DFT (PBEsol) predicts that Mg<sub>3</sub>ZnPb<sub>2</sub>S<sub>4</sub>Se<sub>2</sub> in P1, triclinic has a hole conductivity effective mass (directional harmonic mean) of 1.026 m_0.

rVV10 gives GeCl<sub>3</sub>F<sub>3</sub>Si in C2/m, monoclinic (under 1 GPa) a hole conductivity effective mass (directional harmonic mean) of 1.424 m_0.

TM gives NiO (nickel oxide) in R-3m, rhombohedral a hole conductivity effective mass (directional harmonic mean) of 0.923 m_0 and a largest on-site spin moment of 1.461 μB. When it is measured, the ordered moment is 2 μB (rhombohedral, for Ni, neutron diffraction). When NiO (rocksalt, Fm-3m) is measured, the hole mass is 6 m_e.

TASK predicts that ScPO<sub>4</sub> (scandium phosphate) in P6<sub>2</sub>22, hexagonal (remark: doubtful) has a hole conductivity effective mass (directional harmonic mean) of 2.740 m_0.

DFT (PBEsol) predicts that Mg2Zn3S2Se3 in Imm2 has a hole conductivity effective mass (directional harmonic mean) of 0.467 m_0.

MN12-L gives B1 aluminum nitride (-1.5% [001] uniaxial strain) a hole conductivity effective mass (directional harmonic mean) of 0.643 m_0.

DFT-LDA gives 2H-gallium phosphide a hole conductivity effective mass (directional harmonic mean) of 0.238 m_0. Experiment gives GaP (F-43m) a hole mass of 0.67 m_e (300 K).

DFT (PBEsol) predicts that Ca<sub>2</sub>TiSe<sub>4</sub> in Cmmm, orthorhombic (remark: doubtful: the gap is so narrow that the bands may be inverted) has a hole conductivity effective mass (directional harmonic mean) of 0.237 m_0.